Compound	Case	Functional	Remark	Result
elementary step PF$_{3}$* + * → PF$_{2}$* + F* on NiAl(100) with Al termination	-	RPBE//rev-vdW-DF2	further bonds break past the saddle	activation barrier from the adsorbed reactant 0.04 eV; energy of the transition state relative to the gas-phase reactant -1.58 eV
amorphous InGaZnO4 with 6.9 OH per nm²	band of the bend of OH bonded to two Zn (mixed with the bend of OH bonded to Ga and In; the lower in wavenumber of 2 such; one mode per cell) at the reacting site after the step O-H* + O-WF5* → (O)2WF4* + HF (earlier: WF6 binds at O-H and loses F as HF), 1.2 nm² cell	GGA-PBEsol	not checked against measurements; one small patch, and a learned potential made the glass; the product may have lower forms	infrared intensity (per cell, field normal to the surface) 0.4 km/mol
N/NiSi(010) (coverage 14.2 atoms nm⁻², clean starting surface, Pnma cell with b shortest)	reaction N(g) → N(surface), 1.13 nm² cell	rev-vdW-DF2//r2SCAN+rVV10	not checked against measurements; a rebuilt layer, which a real surface needn't reach; the starting surface has a lower form	mean reaction energy (from zero up to this coverage) -5.96 eV
bare ZrN(100)	ordered monolayer of the phosphonic acid C12H27O3P (R-PO(OH)2 → RPO3H* + ½ H2, R = dodecyl), 3.18 molecules per nm², 1 per cell	rev-vdW-DF2	-	number of gauche bonds in the tails 0 per cell; mean number of bonds to the surface 2 per molecule; mean bond length from the molecule's O to the surface's Zr 2.21 Å